crystal	system	method	result
(Zn, Mo) co-doped layered hexagonal GaN with 6.25% Zn and 2.08% Mo on the cation sites, layers held flat	0 GPa, Ga44Zn3MoN48 quasirandom supercell, single configuration	r²SCAN+rVV10	mean Bader net atomic charge on gallium 1.70 e; mean Bader net atomic charge on zinc 1.14 e; mean Bader net atomic charge on molybdenum 2.28 e; mean Bader net atomic charge on nitrogen -1.68 e
wurtzite GaN:Mg (12.5% of cation sites) with compensating N vacancies (4.17% of N sites)	0 GPa, Ga42Mg6N46 quasirandom supercell, single configuration	r²SCAN+rVV10	mean Bader net atomic charge on gallium 1.65 e; mean Bader net atomic charge on magnesium 1.67 e; mean Bader net atomic charge on nitrogen -1.72 e
zinc blende Ga0.75Sc0.25N with O on 12.5% of the anion sites and compensating vacancies on 4.17% of the cation sites	stress-free, one quasi-random Ga34Sc12N42O6 cell	r²SCAN+rVV10	mean Bader net atomic charge on gallium 1.65 e; mean Bader net atomic charge on scandium 1.90 e; mean Bader net atomic charge on nitrogen -1.69 e; mean Bader net atomic charge on oxygen -1.34 e
cubic rocksalt (B1) GaN with 25% ytterbium substitution on the cation sublattice	0 GPa, Ga36Yb12N48 quasirandom supercell, single configuration	r²SCAN+rVV10	mean Bader net atomic charge on gallium 1.67 e; mean Bader net atomic charge on ytterbium 1.98 e; mean Bader net atomic charge on nitrogen -1.74 e
cubic rocksalt (B1) Ga0.75Sc0.25N with 12.5% yttrium substitution on the cation sublattice	0 GPa, Ga30Sc12Y6N48 quasirandom supercell, single configuration	r²SCAN+rVV10	mean Bader net atomic charge on gallium 1.66 e; mean Bader net atomic charge on scandium 1.92 e; mean Bader net atomic charge on yttrium 2.00 e; mean Bader net atomic charge on nitrogen -1.77 e
cubic rocksalt (B1) Al0.75Sc0.25N with 50% gallium substitution on the cation sublattice	0 GPa, Ga24Sc12Al12N48 quasirandom supercell, single configuration	r²SCAN+rVV10	mean Bader net atomic charge on gallium 1.72 e; mean Bader net atomic charge on scandium 1.92 e; mean Bader net atomic charge on aluminum 2.52 e; mean Bader net atomic charge on nitrogen -1.97 e
Ga-doped monoclinic Hf0.5Zr0.5O2 (P21/c) with Ga on 6.25% of cation sites and charge-compensating vacancies on 1.56% of O sites	on a (001) polar-phase template at +1% epitaxial strain, in its own energetically favored orientation, one Hf15Zr15Ga2O63 quasirandom configuration	r²SCAN+rVV10	mean Bader net atomic charge on gallium 2.00 e; mean Bader net atomic charge on hafnium 2.72 e; mean Bader net atomic charge on zirconium 2.68 e; mean Bader net atomic charge on oxygen -1.35 e
layered hexagonal (held flat) GaN with Sc on 8.33% of the cation sites	clamped to the wurtzite phase's (0001) plane at 0% biaxial strain, one quasi-random Ga44Sc4N48 cell	r²SCAN+rVV10	mean Bader net atomic charge on gallium 1.70 e; mean Bader net atomic charge on scandium 1.89 e; mean Bader net atomic charge on nitrogen -1.71 e
cubic rocksalt (B1) GaN with 12.5% scandium substitution on the cation sublattice	0 GPa, Ga42Sc6N48 quasirandom supercell, single configuration	r²SCAN+rVV10	mean Bader net atomic charge on gallium 1.74 e; mean Bader net atomic charge on scandium 1.93 e; mean Bader net atomic charge on nitrogen -1.76 e
NaCl-type GaN with 4.17% Mg and 4.17% Ti substitution on the cation sublattice	0 GPa, Ga44Mg2Ti2N48 quasirandom supercell, single configuration	r²SCAN+rVV10	mean Bader net atomic charge on gallium 1.76 e; mean Bader net atomic charge on titanium 2.12 e; mean Bader net atomic charge on magnesium 1.72 e; mean Bader net atomic charge on nitrogen -1.77 e
wurtzite GaN with Ca on 25% of the cation sites and Zr on 25% of the cation sites	stress-free, one quasi-random Ga24Ca12Zr12N48 cell	r²SCAN+rVV10	mean Bader net atomic charge on gallium 1.62 e; mean Bader net atomic charge on calcium 1.45 e; mean Bader net atomic charge on zirconium 2.25 e; mean Bader net atomic charge on nitrogen -1.73 e
wurtzite GaN with Be on 16.7% of the cation sites and Sn on 16.7% of the cation sites	stress-free, one quasi-random Ga32Be8Sn8N48 cell	r²SCAN+rVV10	mean Bader net atomic charge on gallium 1.65 e; mean Bader net atomic charge on beryllium 1.73 e; mean Bader net atomic charge on tin 2.03 e; mean Bader net atomic charge on nitrogen -1.73 e